First-principles data

Crystal & Case & Theory & Length of the shortest oxygen–magnesium bond [Å] & Largest bonded O–Mg distance [Å] & Length of the O-Zn bond to the adsorbed species [Å] \\
\hline
bare MgO(100) surface & surface O atom (bonded to 5 Mg, and to Zn of the adsorbate; 0.1 Å above the adsorbate-free surface's top heavy atom) beside intact adsorbed ZnEt2, coverage 0.71 per nm² & r2SCAN+rVV10 & 2.13 & 2.20 & 2.12 \\